* Cu3Au-type MnPt3, Ge_Pt defect, 1 in 24: DFT (r2SCAN) lattice constant a 3.910 Å, mean distance from the doped site to its 12 nearest neighbours 2.753 Å, change in volume per atom 0.084 %
* α-GeSe, Bi_Se defect, 1 in 16: r²SCAN+rVV10 lattice constant a 10.94 Å, lattice constant b 3.802 Å, lattice constant c 4.614 Å, mean distance from the doped site to its 3 nearest neighbours 2.795 Å, change in volume per atom 0.808 %
* ScZrN2 (space group No. 123): DFT (r2SCAN) lattice constant a 3.213 Å, lattice constant c 4.530 Å
* Au2In, (101) slab, about 9 Å thick: DFT-PBEsol lattice constant a 5.510 Å, lattice constant b 5.601 Å, mean distance to the nearest neighbour 2.780 Å, height between the outermost atoms 7.237 Å
* K4MnCl6 (space group No. 229), S_Cl defect, 1 in 18: DFT (r2SCAN) lattice constant a 8.881 Å, mean distance from the doped site to its nearest neighbour 2.228 Å, change in volume per atom 0.007 %
* ordered GaSe0.5S0.5 (space group No. 160): r²SCAN+D3(BJ) lattice constant a 3.667 Å, lattice constant c 23.63 Å, density 4.534 g/cm³, mean distance to the nearest neighbour 2.392 Å, mean spacing of the layers 7.877 Å
* TiPd2 (space group No. 139), Ge_Pd defect, 1 in 18: DFT (r2SCAN) lattice constant a 3.275 Å, lattice constant c 8.514 Å, mean distance from the doped site to its 14 nearest neighbours 2.891 Å, change in volume per atom -0.060 %
* Hf2PdCu (space group P4/mmm): DFT (r2SCAN) lattice constant a 3.269 Å, lattice constant c 6.498 Å